Q: What does DFT (PBE) give for a (0 1 0)-oriented surface of orthorhombic Mg3Zn2O5 (space group Immm) (4.3 Å film)?
A: The calculated band gap is 2.27 eV.